DFT results

cadmium–xenon neutral-atom pair in isolation, μ < 0 if Xe is δ−, lowest-energy electronic solution found by scalar-relativistic r2SCAN -> dipole moment at a separation of 0.8 Å -0.34 D, dipole moment at a separation of 0.9 Å -0.23 D, dipole moment at a separation of 1 Å 2.03 D, dipole moment at a separation of 1.1 Å 3.20 D, dipole moment at a separation of 1.2 Å 3.80 D, dipole moment at a separation of 1.3 Å 4.14 D
the gas-phase ion-pair formation e⁻ + AuCl(PF3) → Au(PF3)⁺ + Cl⁻ + e⁻ by B2GP-PLYP-D3(BJ)//ωB97X-D3(BJ) (remark: not checked against measurements) -> thermochemical threshold at 0 K 8.24 eV
reaction in which water breaks the Si-H bond of aqueous Si(OH)₂F-H, associative route in pure H₂O, 3 explicit waters in addition to the reactants by ωB97M-V/C-PCM//B3LYP-D4 (remark: this method missed its lab check) -> ΔG‡ at 25 °C (maximum rise in G from the reactants or any prior minimum) 89.0 kJ mol⁻¹, log10 of the pseudo-first-order Eyring rate constant per bond in s⁻¹ at 25 °C in pure water -2.8
BF3 adsorbed on bare NiSi(010), in the setting Pnma, whose b is the shortest axis, coverage 0.89 per nm², reacted: split into BF2 (on Si) and F (on Si), 1 B-F bond opened by r2SCAN+rVV10 (remark: not checked against measurements; the thin slab distorts; the surface is metastable, as it has a lower form; other products may be lower) -> reactive adsorption energy relative to the gas-phase molecule (negative = exothermic) -1.21 eV
gas-phase reaction Al(Me-amd)(C2H5)2 → Al(C2H5)2 + Me-amd, Me-amd: N,N'-dimethylacetamidinate by PBE0-D3(BJ) (remark: not checked against measurements) -> ΔH_r(T = 298 K) 482.9 kJ mol⁻¹, molar reaction entropy at 298 K, 1 bar 199 J/(mol K)
F⁺ fragment ion production via e⁻ + HfF₃(NH₃) → HfF₂(NH₃) + F⁺ + 2e⁻ in the gas phase by B2GP-PLYP-D3(BJ)//ωB97X-D3(BJ) (remark: not checked against measurements; the spin-orbit correction may lower a closed shell slightly too much) -> thermochemical threshold at 0 K 24.06 eV
bare RuAl(110), surface Ru atom (bonded to H, 6 Al and 4 Ru, and to C of the adsorbate; 0.1 Å above the adsorbate-free surface's top heavy atom) beside intact adsorbed HCHO, coverage 1.00 per nm² by RPBE ΔSCF on r2SCAN+rVV10 geometries (remark: its lab check passed, but had no case like this) -> binding energy offset of the ruthenium 3d5/2 photoemission peak from the substrate's own peak 0.20 eV
the gas-phase dissociation HfCl2I → HfClI + Cl by ωB97M-V//ωB97X-D3(BJ) (remark: not checked against measurements; spin-contaminated) -> dissociation energy at 0 K 5.07 eV
Mo adatom on Cu(110) by PBEsol (remark: the same calculation in r2SCAN+rVV10 missed its lab check on metal adatoms; the adatom is metastable, as it's lower once it enters or rearranges the surface; functionals disagree on its spin) -> E_b of the adatom relative to the free atom (negative = bound) -3.675 eV
Si(111), with one Cl on each top Si atom, after adsorbing 1.7 Cl per nm², reaction Cl(g) → Cl(surface), 1.15 nm² cell by rev-vdW-DF2//r2SCAN+rVV10 (remark: r2SCAN+rVV10 missed its lab check on metals; a rebuilt layer, which a real surface needn't reach) -> mean energy of reaction for building up this coverage from zero -1.83 eV
a free-standing (100) film of 3 cation layers cut from antipolar orthorhombic (Pbca) HfO2, indexed on a 10.0 × 5.2 × 5.0 Å cell, bare by PBEsol on r2SCAN+rVV10 geometries (remark: not checked against measurements) -> energy of the uncleaved crystal above the bulk monoclinic phase (space group P21/c) 42.3 meV per cation
amorphous SiO2 with 4.1 OH per nm², reaction O-H* + MoOCl4 → O-MoOCl3* + HCl at a full inhibitor layer of ethanol (bound by EtOH + OH* → C2H5O* + H2O; 3.4 per nm²), less one molecule per cell,, 1.45 nm² cell by optB88-vdW//r2SCAN+rVV10 (remark: not checked against measurements; one patch of a glass that a learned potential made; the slab has a lower form) -> reaction energy from the separated reactants to the adsorbed products -0.48 eV
a free-standing (111) film of 2 cation layers cut from monoclinic (P21/c) ZrO2, bare by LDA on r2SCAN+rVV10 geometries (remark: not checked against measurements) -> surface formation energy (mean of both faces) 1.5 J/m2, total energy relative to the bulk m-phase (P21/c) 1151.4 meV per cation, vacuum-level difference ΔE_vac between the two sides (absolute value) 0.00 eV
gas-phase ion-pair formation e⁻ + Ga(CH2tBu)Cl2 → Ga(CH2tBu)Cl⁺ + Cl⁻ + e⁻ by B2GP-PLYP-D3(BJ)//ωB97X-D3(BJ) (remark: not checked against measurements) -> thermochemical threshold at 0 K 7.36 eV
gaseous MoF5(NCO), name: pentafluoro(isocyanato)molybdenum by ωB97X-D3(BJ) -> Hirshfeld charge on Mo 1.12 e, Hirshfeld charge on each F atom -0.21 e, Hirshfeld charge on the isocyanato ligand -0.12 e
low-density amorphous structure of InGaZnO₄ at 5.53 grams per cubic centimetre, Ga atom (with a share of the trapped electrons; neighbours O at 1.86, 1.86 and 1.93 Å; nearest metal In at 2.65 Å; 1.8 Å from the defect) at an O vacancy (charge 0; the missing O was bonded to 2 In and 1 Ga; nearest metals Ga at 1.8 Å, In at 1.8 Å, In at 2.7 Å, Ga at 2.9 Å and Zn at 3.3 Å) by LAK ΔSCF on r2SCAN geometries (remark: not checked against measurements; a learned potential made the glass) -> Ga 2p BE shift vs. mean Ga BE of the defect-free film -0.72 eV
glassy Si₂N₂O, reaction Si-N + NH3 → Si-NH2 + H-N of one molecule with one Si-N bond, one site picked for a low product, d(Si–N) = 1.87 Å, CN(attacked Si) = 1 O + 3 N, CN(leaving N) = 3 Si, ∠Si–N–Si = 89° and 153° to this bond by rev-vdW-DF2 on r2SCAN+rVV10 geometries (remark: the same calculation in r2SCAN+rVV10 missed its lab check on reaction energies; a learned potential made the glass) -> product-state energy with the free molecule plus empty glass as the zero of energy (negative = more stable) -0.82 eV
single interstitial Sn atom in a-Al₂O₃, q = +3, E_F = E_g/2 above the VBM, average of the lowest-energy sites of all cells by HSE06 on r2SCAN geometries (remark: not checked against measurements; a learned potential made the glass) -> dissolution energy with respect to a free Sn atom -0.70 eV
gaseous AlHF2, name: difluorohydridoaluminium by ωB97M-V//ωB97X-D3(BJ) -> cation energy change on optimisation from the neutral molecule's geometry -1.17 eV
ring-opening reaction of cyclo[CCCHCHCH]* to adsorbed CCHCHCHC over Rh(211) by RPBE//rev-vdW-DF2 -> transition-state energy relative to the adsorbed reactant 0.36 eV
clean Ru(0001), reaction HfCpCl3 → C5H4Cl3Hf* + H* (by C-H scission; HfCpCl3 = trichloro(cyclopentadienyl)hafnium), 1.01 nm² surface unit cell by optB88-vdW//r2SCAN+rVV10 (remark: not checked against measurements) -> adsorbed-product state energy with respect to the isolated reactants (with annealing of the surface) -2.27 eV
MoO₂(NH₂)Cl₂* decomposition to MoO₂(NH₂)Cl* + Cl* over Mo/N-terminated β-Mo₂N(001) by rev-vdW-DF2 -> stretched Mo-Cl bond length in the TS geometry (bond breaking) 3.15 Å, imaginary frequency of the transition state (magnitude, rigid slab) 73 cm⁻¹, Bader charge on the adsorbate in the transition state (net) -1.67 e, zero-point vibrational energy correction to the forward reaction barrier -0.01 eV
the gas-phase reaction HfCp2Cl2 + HF → HfCp2FCl + HCl by transition-state theory on CCSD(T)//PBE0-D3(BJ) (remark: not checked against measurements; the barrier from the reactants' complex may be much higher) -> base-10 logarithm of the per-molecule reaction rate in s⁻¹ at 200 °C and p(co-reactant) = 100 Pa -1.0, base-10 logarithm of the per-molecule reaction rate in s⁻¹ at 300 °C and p(co-reactant) = 100 Pa -0.4, base-10 logarithm of the per-molecule reaction rate in s⁻¹ at 400 °C and p(co-reactant) = 100 Pa 0.0
Hf2Cd [I4/mmm] by r2SCAN + Boltzmann transport with electron-phonon scattering (remark: this method missed its lab check on Hall coefficients for a constant mean free path) -> ordinary low-field Hall coefficient R_H for B ∥ a at 295 K (negative for electrons) 18.6 ×10⁻¹⁰ m³/C, ordinary Hall resistivity per unit field ρ_H/B at 295 K for weak B along c (negative for electron-like conduction) 2.41 ×10⁻¹⁰ m³/C, direction-averaged initial slope dρ_H/dB of the ordinary Hall resistivity at 295 K (negative if electron-like) 13.2 ×10⁻¹⁰ m³/C, phonon-limited μ_H at 295 K (from directional averages) 37 cm²/Vs